cubic Y₃Al₅O₁₂(100) with a CsCl-type HoMg(100) overlayer by r²SCAN+rVV10 with HSE06 band edges (remark: this method failed a lab check: a barrier's change between two metals on one substrate; 4f levels left out) => n-SBH 1.03 eV, p-SBH 5.22 eV
β-(Al₀.₇₅In₀.₂₅)₂O₃/β-Al₀.₅In₀.₅GaO₃ heterostructure, (−201) orientation, at the in-plane lattice constant of β-Al₀.₇₅In₀.₂₅GaO₃ by a dielectric-dependent hybrid+SOC (remark: this method failed a lab check: barrier for holes) => VBM of the first layer relative to the second layer -0.452 eV
orthorhombic Ag₂GeS₃(010) grown on hexagonal MoSe₂(0001) by r²SCAN+rVV10 => work of separation 0.308 J/m², shortest interatomic distance across the interface 3.24 Å, dipole-induced potential shift at the interface 0.103 eV
tetragonal TaMoN(001) grown on cubic CdTe(100) by r²SCAN+rVV10 (remark: this method failed a lab check: work of separation) => work of separation 0.668 J/m²